- Pb7C4Ge3 in R3m, no. 160, P = 3 GPa: PBEsol volume per atom 21.8 Å^3/atom
- Th2P2SeS in P2_1/m, no. 11, P = 2 GPa: PBEsol volume per atom 21.2 Å^3/atom